Calculated properties

a mean-field microkinetic model on optB88-vdW//rev-vdW-DF2 (worse than guessing on published processes) gives two-step (AB) thermal ALD of Ir on single-crystal Ir(111), A = Ir(CH₂CHCH₂)₃, B = O₂ (doses: 10 Pa for 2 s then 100 Pa for 10 s, with 5 s purges) (remark: this model missed its lab check; the precursor already loosens a ligand as it lands; the model has no sink for the precursor's carbon, so any that stays limits growth; self-limited growth) a net growth per cycle (GPC) of Ir at 200 °C of 1.7 atoms/nm² and a net growth per cycle (GPC) of Ir at 300 °C of 1.9 atoms/nm².
a mean-field microkinetic model on RPBE//rev-vdW-DF2 (worse than guessing on published processes) gives IrSi growth on Si-terminated IrSi(011) (unit cell with b < a < c) by thermal ALD with sequential pulses of (η5-C5H5)Ir(CO)2 and SiH₂Cl₂ (doses: 10 Pa for 2 s then 100 Pa for 10 s, with 5 s purges) (remark: this model missed its lab check; growth from the precursor alone may be false; the precursor already loosens a ligand as it lands; the model has no sink for the precursor's carbon, so any that stays limits growth; some by-products' volatility is assumed; no growth of IrSi, with solid C favoured; that may be false, as this functional puts deposition too far uphill; not yet steady) a net growth per cycle (GPC) of Ir at 300 °C of 0.00 atoms/nm² and a net growth per cycle (GPC) of Si at 300 °C of 0.0096 atoms/nm².